Formula; Space group; Case; Theory; Result
tetragonal LaCuZnGa2; I-4m2; -; DFT-r2SCAN; "lattice constant a 4.287 Å; lattice constant c 10.30 Å; density 7.146 g/cm³; mean distance to the nearest neighbour 2.666 Å; shortest distance between two atoms 2.511 Å"
laitakarite (Bi4Se3); -; In substituting for Bi (InBi) (6-fold site), 1-in-16 replacement; r2SCAN+D3(BJ); "lattice constant a 4.246 Å; mean distance from the doped site to its 6 nearest neighbours 2.851 Å; change in volume per atom -0.979 %"